H loss from cyclo[C(CH$_2$CH$_3$)CH$_2$CH$_2$CHCHCH]* to the surface, giving cyclo[C(CH$_2$CH$_3$)CH$_2$CHCHCHCH]* + H*, on Mo(321) by harmonic transition-state theory on rev-vdW-DF2 (remark: this method missed its lab check on barriers) -> log10 k$_f$(200 °C) in s⁻¹ 9.8, log10 k$_f$(300 °C) in s⁻¹ 10.4, log10 k$_f$(400 °C) in s⁻¹ 10.9, log10 of the site-normalized backward rate constant in s⁻¹ at unit coverages, 300 °C 4.4, base-10 logarithm of the reactive sticking coefficient at 300 °C 0.0